First-principles data

* perovskite barium tin oxide: GGA-PBEsol density 7.193 g/cm^3, average nearest-neighbor distance ⟨d_NN⟩ 2.233 Å, lattice parameter a 4.125 Å, mean distance d_avg of the 6 nearest atoms from the Sn site 2.063 Å; vs experimental value: density 7.24 g/cm³, a = 4.115 Å (cubic perovskite)